Computed values

ωB97X-D3(BJ) gives the product complex (PC) for the ligand exchange RuHCl3(g) + BH3(g) → RuH2Cl2(g) + BH2Cl(g) (multiplicity: singlet) a B-Cl internuclear distance for the bond formed in going from reactants to products of 1.81 Å and a Mayer bond index of the B-Cl bond that the reaction creates of 1.05.